Simulation summary

AlMe3 adsorbed on Si0.5Ge0.5(100)-(2×1), with one Cl on each dimer atom, molecular adsorption, coverage 0.82 nm⁻² by RPA@PBEsol//r2SCAN+rVV10 (remark: not checked against measurements; one random arrangement of the alloy; counts from the monomer, though the vapour can be largely dimers; at best metastable, as a reacted form is lower in r2SCAN+rVV10) → adsorption energy (negative if bound) -0.31 eV
monoclinic HfO2 [P21/c], Ti on Hf's site next to a vacancy of O, charge -1, spin 1/2, on the O site with 3 Hf at a mean 2.08 Å, about C1 symmetry, nucleus: Hf with 6 O at 2.03 to 2.28 Å, 3.79 Å from the atom with the most spin by r2SCAN on HSE06 geometries (remark: hardly checked against measurements for such a metal; the isotropic part lacks core polarization) → ¹⁷⁷Hf Fermi contact hyperfine interaction -93.9 MHz, ¹⁷⁷Hf anisotropic hyperfine parameter b (A∥ = a + 2b) -3.76 MHz
free-standing TiS$_3$ monolayer with an O adatom by HSE06 (remark: the same atoms are lower as another defect; such sites, shapes and spins missed their lab check) → μ$_{spin}$, net, at charge +1 1 μB, nearest-neighbor O–S distance in charge state +1 1.47 Å, atomic charge of O by Bader partitioning, total charge +1 -1.15 e, μ$_{spin}$, net, at charge 0 0.0 μB, nearest-neighbor O–S distance in charge state 0 1.47 Å, vertical height of O above the outermost atomic layer of the monolayer, charge state 0 1.23 Å
Ir(111), with a quarter layer of O in fcc hollows (2×2), intact adsorbed CoCp(CO)2, coverage 0.98 per nm² by r2SCAN on r2SCAN+rVV10 geometries (remark: partly dissociated, with a bond stretched by over 18%; at best metastable, as a reacted form is lower; a bond of the surface opens) → work function with the adsorbate present 5.18 eV
SiH$_3$I/TiSi(210) adsorption system (Si-terminated surface, crystal axes chosen so that b < c < a) by r2SCAN+rVV10//rev-vdW-DF2 (remark: the same calculation in rev-vdW-DF2 missed its lab check on binding energies) → ΔG$_{ads}$ (harmonic approximation, 200 °C, 10 Pa) -0.55 eV, ΔG$_{ads}$ (harmonic approximation, 300 °C, 10 Pa) -0.29 eV, ΔG$_{ads}$ (harmonic approximation, 400 °C, 10 Pa) -0.03 eV
reaction NbCl$_5$* + H* → NbCl$_4$* + HCl* on Si-terminated NbSi$_2$(10$\bar{1}$2) by optB88-vdW//rev-vdW-DF2 (remark: this method puts whole depositions too far uphill) → ΔE$_{rxn}$ (species adsorbed separately) 1.02 eV
Si2ON2 [Cmc21], Zr on Si's site, with the pure elements as reservoirs by rev-vdW-DF2 with HSE06 band edges (remark: not converged with the cell's size; not checked against measurements) → formation energy ΔE$_f$ with the Fermi level at the center of the bandgap 0.58 eV, q minimizing the formation energy E$_f$(q) at E$_F$ = E$_g$/2 above the VBM 0.00 e
an isolated pair of neutral Be and Te atoms, lowest electronic state found, spin-unrestricted by scalar-relativistic r2SCAN → expectation value of S² at a separation of 0.9 Å 0.00, expectation value of S² at a separation of 1 Å 0.00, expectation value of S² at a separation of 1.1 Å 0.00, expectation value of S² at a separation of 1.2 Å 0.00, expectation value of S² at a separation of 1.3 Å 0.00, expectation value of S² at a separation of 1.4 Å 0.00
amorphous mixed oxide of indium, gallium and zinc in the atomic proportions 2:1:2, O atom (bonded to 3 In and 1 Zn at 2.00 to 2.61 Å), quenched sample no. 3, free of defects by r2SCAN with semicore states (remark: such values missed their lab check; a learned potential made the glass) → ¹⁷O quadrupolar coupling constant C_Q 3.24 MHz
CH$_3$CH(CH$_3$)NC(CH$_3$)NC(CH$_2$)CH$_3$(ads) → CH$_3$CH(CH$_3$)NC(CH$_3$)NC(CH$_2$)CH$_2$(ads) + H(ads) on the Cu(111) surface by rev-vdW-DF2 (remark: not checked against measurements) → ΔE$_{rxn}$ (species adsorbed separately) 0.33 eV
gaseous InH2F by PBE0-D3(BJ) → interatomic distance between the central indium atom and the hydrogen atom of the ligand 1.703 Å, interatomic distance between the central indium atom and the fluorine atom of the ligand 1.962 Å, IAO charge on the central In 0.98 e, net Bader charge on the In center 1.38 e
bare tungsten(110), reaction Hf(NO3)4 → HfN4O12* (with its ring open) at a full inhibitor layer of acetic acid (bound by AcOH → C2H3O2* + ½ H2; 7.4 per nm²), in-plane cell area 1.48 nm², pressure of the gas 10 Pa by transition-state theory on r2SCAN+rVV10 (remark: not checked against measurements; a higher saddle may lie on the way; an unconfirmed saddle; its electronic state is in doubt; other bonds change too; the adsorbed precursor is ionized, so this holds only at about one per cell; the inhibitors move aside, over an unknown barrier; with estimated vibrations) → log10(net TOF / s⁻¹) at 150 °C, without competing reactions 4.1, log10(net TOF / s⁻¹) at 250 °C, without competing reactions 4.0, log10(net TOF / s⁻¹) at 350 °C, without competing reactions 4.0
Hf$_{0.5}$Zr$_{0.5}$O$_2$ (polar orthorhombic Pca2₁) doped with Ba on 3.12% of the cation sublattice and charge-balanced by vacancies on 1.56% of O sites, stress-free, one Zr$_{16}$Hf$_{15}$BaO$_{63}$ SQS, homogeneous ferroelectric reversal, oxygen shifting across the cation planes via the Pbcm phase by r2SCAN+rVV10 (remark: this method missed its lab check; real films switch at far lower fields) → intrinsic coercive field for forward switching, from the steepest slope of the energy path 16.1 MV/cm, intrinsic E$_c$ from the steepest slope of the path (backward) 16.6 MV/cm
Si-I, vacancy–O complex (v$_{Si}$–O$_{i}$), charge +1, spin 1/2, about C2v symmetry, nucleus: Si with 4 Si at 2.36 Å, 5.74 Å from the atom with the most spin, mean of 4 alike by HSE06 (remark: the isotropic part lacks core polarization) → Si-29 contact hyperfine constant -11.9 MHz, ²⁹Si dipolar hyperfine coupling T (A∥ = a$_{iso}$ + 2T) -1.38 MHz
non-crystalline InGaZnO$_4$ formed by cooling at 3 kelvin per picosecond, O atom (bonded to 1 In and 2 Ga; 2.30 Å from the defect) at interstitial H (charge -1; as H on metal; nearest metals Ga at 1.7 Å, Zn at 1.9 Å, Ga at 2.4 Å, Ga at 2.6 Å and Ga at 3.2 Å) by HSE06 on r2SCAN geometries (remark: such values missed their lab check; a learned potential made the glass; usually not the lowest form at this charge) → ¹⁷O quadrupolar coupling constant C_Q 4.63 MHz
antipolar Pbca phase of ZrO$_2$ with Sc and Ta substituted on 3.12% and 3.12% of the cation sites, respectively, no applied stress, one SQS realization with cell contents Zr$_{30}$ScTaO$_{64}$ by r2SCAN+rVV10 (remark: not checked against measurements) → theoretical electronic band gap (counting any defect levels) 4.13 eV
otherwise adsorbate-free Si(001)-(2×1), reaction Cl* + H* → HCl(g) (recombinative desorption) at neighbouring atoms of two dimers in one row (Si-Cl and Sn-H), periodic surface cell, 2.36 nm² by r2SCAN+rVV10 (remark: this method missed its lab check on barriers; a state with two lone dangling bonds may have a lower, spin-polarized form; the saddle may be that of another motion) → forward activation energy 1.87 eV, E$_a$,rev (from adsorbed products) 0.00 eV, overall energy barrier including desorption (largest rise from any state to a later one) 1.93 eV
gas-phase ion-pair formation e⁻ + SnMe3(iPr) → SnMe2(iPr)⁺ + CH3⁻ + e⁻ by PBE0-D3(BJ)//ωB97X-D3(BJ) (remark: not checked against measurements) → thermodynamic threshold energy at 0 K 9.13 eV
gas-phase ion-pair dissociation e⁻ + GaI$_2$ → GaI⁺ + I⁻ + e⁻ by ωB97M-V//ωB97X-D3(BJ) (remark: not checked against measurements) → thermodynamic threshold energy at 0 K 7.08 eV
the reaction C2* → 2 C* on Ru(0001) precovered with 11.8 F per nm², 1.02 nm² cell by harmonic transition-state theory on RPBE//rev-vdW-DF2 (remark: the barrier may be too high, as the path starts above the reactants' lowest state) → log10 k$_b$ (s⁻¹ per site, unit coverages) at 300 °C -3.0
layered hexagonal (held flat) GaN with Gd on 8.33% of the cation sites, clamped to the wurtzite phase's (0001) plane at +3% biaxial strain, one quasi-random Ga44Gd4N48 cell by LDA (remark: not checked against measurements) → unit-cell edge length a 3.305 Å, c-axis lattice constant 4.769 Å
C dangling bond back-bonded to three Si atoms near the interface of SiO$_2$ on the polar faces of 4H-SiC (model 3), 1.0 Å inside 4H-SiC from interface 2, SiO$_2$/4H-SiC on the (000$\bar{1}$) C face by HSE06 (remark: one site in one model; this method missed its lab check) → A$_{iso}$(C$\bar{1}$3) at the site of maximum spin density, q = 0 105.6 MHz
Al(C$_2$H$_5$)$_2$Cl adsorbed on RhAl(110) exposing both Al and Rh atoms by detailed balance with unit sticking on optB88-vdW//rev-vdW-DF2 (remark: the same calculation in rev-vdW-DF2 missed its lab check on binding energies) → log10 of the desorption rate constant in s⁻¹ at 200 °C 0.5, log10 of the desorption rate constant in s⁻¹ at 300 °C 3.7, log10 of the desorption rate constant in s⁻¹ at 400 °C 5.8
w-AlN with 25% of the cation sites occupied by Mg and 25% by Hf (dopants in every other c-plane only), Al$_{24}$Mg$_{12}$Hf$_{12}$N$_{48}$ supercell, zero stress by r2SCAN+rVV10 → average effective coordination number of Mg 3.8, average bond distance of Mg to its bonded neighbors 2.027 Å, average effective coordination number of Al 3.8, average bond distance of Al to its bonded neighbors 1.933 Å, average effective coordination number of Hf 3.9, average bond distance of Hf to its bonded neighbors 2.022 Å